Compound  Space group  Functional  Remark  ΔH_f [eV/atom]
W₂Mo₂TeS₃Se₄  Pm  revTPSS  doubtful: it includes the strain energy of another functional's geometry  -0.65